Calculated properties

r²SCAN run on Si vacancy near the interface of nitrided SiO2 on the polar faces of 4H-SiC, 6.4 Å into the 4H-SiC from interface 2, the C face, (000-1), of 4H-SiC against nitrided SiO2, at a site bonded to 4 C (remark: one site in one model; one charge is only metastable; the same calculation in HSE06 missed its lab check) finished: (-3/-4) charge transition level above the VBM of 4H-SiC = 2.80 eV
r²SCAN run on Si dangling bond (backed by three C) with added SH near the interface of Al2O3 on 4H-SiC(0001), 0.9 Å into the 4H-SiC from interface 1, the Si face, (0001), of 4H-SiC against Al2O3 (remark: one site in one model; a metastable level in HSE06; a lower structure may be missing; the passivant also bonds to other atoms; the passivant doesn't stay bonded at the defect; the defect moves or rebonds away from this site; its depth differs with its charge; the same calculation in HSE06 missed its lab check) finished: (+2/+1) charge transition level above the VBM of 4H-SiC = 0.12 eV